Calculated properties

At the DFT (r2SCAN) level, interstitial fluorine in ordered Hf$_{0.5}$Ti$_{1.5}$C in P$\bar{3}$m1 shows a single-atom fluorine binding energy in the host of 4.23 eV, a relaxation volume Ω$_{rel}$ of an interstitial fluorine atom of 3.8 Å^3 and a M$_{tot}$(host cell + one F atom) − M$_{tot}$(host cell) of 1.47 μB. At the DFT (r2SCAN) level, interstitial fluorine in HfZr$_{2}$N in Cmc2$_{1}$ shows a single-atom fluorine binding energy in the host of 4.20 eV, a relaxation volume Ω$_{rel}$ of an interstitial fluorine atom of 3.0 Å^3 and a M$_{tot}$(host cell + one F atom) − M$_{tot}$(host cell) of 0.00 μB.